When an In dopant on an Al site (In_Al) in Zr2AlN in #194 (1 in every 8 substituted) is calculated with GGA-PBE, the substitution energy is 0.1 eV. We ran rVV10 on an O dopant on a N site (O_N) in Ge3N4 in #220 (1 in every 16 substituted) (remark: doubtful: it includes the strain energy of another functional's geometry) and found that its substitution energy is -1.0 eV. We ran MACE-MPA-0 (machine-learned potential) on a Si dopant on a Ge site (Si_Ge) in MnP-type PdGe (1 in every 16 substituted) and found that its substitution energy is -0.1 eV. We ran PBE+D3 on a F dopant on an O site (F_O) (6-fold site) in hexagonal La2O3 in #164 ((0001)-oriented, in-plane biaxial strain of +1.5%, 1 of 18 sites doped) (remark: doubtful: it includes the strain energy of another functional's geometry) and found that its substitution energy is 0.6 eV. We ran r²SCAN on an As dopant on a Si site (As_Si) in A15 Mo3Si in #223 (1 in every 8 substituted) and found that its substitution energy is 1.1 eV. We ran GGA-PBEsol on a Ge dopant on a P site (Ge_P) in B3 AlP (1 in every 16 substituted) (remark: doubtful) and found that its substitution energy is 2.4 eV. We ran rev-vdW-DF2 on a Hf dopant on a Ti site (Hf_Ti) in ZrTiSe3Te in #6 (1 in every 4 substituted) and found that its substitution energy is -0.6 eV. We ran LDA on an In dopant on a Cd site (In_Cd) (site 1 of 3) in CdZnSSe in #156 (1 in every 9 substituted) and found that its substitution energy is 1.1 eV. We ran PET-MAD-S 1.6 (machine-learned potential) on an In dopant on a Sn site (In_Sn) (site 1 of 2) in Li3Ag3Sn2 in #25 (1 in every 8 substituted) and found that its substitution energy is 0.1 eV. When Ge substituting for Al in InAlSb2 in R3m (1 in 7) is calculated with LDA, the substitution energy is 1.1 eV. When a P dopant on an O site (P_O) (site 1 of 4) in SnSiO4 in #4 (1 in every 16 substituted) is calculated with r²SCAN (remark: doubtful: it includes the strain energy of another functional's geometry), the substitution energy is 5.0 eV. When a Sb dopant on a Ge site (Sb_Ge) (site 2 of 6) in Ge3Si2 in #1 (1 in every 18 substituted) is calculated with PET-MAD-S 1.6 (machine-learned potential), the substitution energy is 0.7 eV. We ran GGA-PBEsol on Hg substituting for Na in NaLaO2 in R-3m (1 in 7) and found that its substitution energy is 2.9 eV. We ran r²SCAN on an In dopant on a Ga site (In_Ga) (next to 3 As and 1 P) in GaAlPAs in #156 (1 in every 8 substituted) and found that its substitution energy is 0.5 eV. We ran GGA-PBE on a F dopant on an O site (F_O) in TiO in #221 (1 in every 12 substituted) and found that its substitution energy is 0.1 eV. We ran GGA-PBE on C substituting for N (site 3 of 4) in Si2GeN4 in P21/m (1 in 16) and found that its substitution energy is 2.9 eV. When an O dopant on a N site (O_N) (next to 4 Ga) in Ga2AlN2As in #156 (1 in every 8 substituted) is calculated with MACE-MPA-0 (machine-learned potential), the substitution energy is -2.0 eV. We ran MACE-MPA-0 (machine-learned potential) on a Fe dopant on a Cu site (Fe_Cu) in S phase (MgCuAl2) (1 in every 8 substituted) and found that its substitution energy is 0.1 eV. We ran GGA-PBE on Sb substituting for Si (site 1 of 8) in GeSi4 in Cm (1 in 24) and found that its substitution energy is 1.1 eV. When a Cl dopant on an O site (Cl_O) in cuprite Cu2O (1 in every 8 substituted) is calculated with SevenNet-l3i5 (machine-learned potential), the substitution energy is 1.4 eV. We ran GGA-PBE on S substituting for N (site 2 of 2) in beta-Si3N4 in P63/m (1 in 24) and found that its substitution energy is 5.6 eV. We ran PET-OMat-S (machine-learned potential) on an In dopant on a Mg site (In_Mg) in MgZnO2 in #166 (biaxially strained by -1.6% in the (0001) plane ({111} in cubic notation), substituted fraction 1/7) and found that its substitution energy is 5.0 eV. We ran GGA-PBEsol on substitutional Zn (Zn_Pt) in Pt in #225 (1 in every 27 substituted) and found that its substitution energy is -1.4 eV. When Ga substituting for Ge in Sn7Ge in P-43m (1 in 4) is calculated with LDA (remark: doubtful), the substitution energy is -0.1 eV.